Computed values

aqueous [Ce(H2P2O7)(H2O)7]⁺, capped square antiprismatic, doublet, ligand bound by 2 phosphoryl O, protonated at phosphoryl O ×2; ligand, in any protonation state: pyrophosphate; ωB97M-V/SMD//B3LYP-D4 with no outer waters; net atomic charge of cerium from intrinsic atomic orbitals: 1.43 e; IAO charge on the H2P2O7 ligand: -1.36 e; average IAO charge per water ligand: 0.13 e; most positive H atomic charge (IAO): 0.440 e; spin population at the Ce center: 1.01
aqueous species Ce(C5H8NO2)(H2O)7²⁺, tricapped trigonal prismatic, doublet, ligand bound by 1 amine N and 1 carboxyl O; ligand, in any protonation state: L-prolinate; ωB97M-V/SMD//B3LYP-D4 with no outer waters; net atomic charge of cerium from intrinsic atomic orbitals: 1.44 e; intrinsic atomic orbital charge on the L-prolinate ligand: -0.51 e; average IAO charge per water ligand: 0.15 e; most positive H atomic charge (IAO): 0.426 e; spin population at the Ce center: 1.01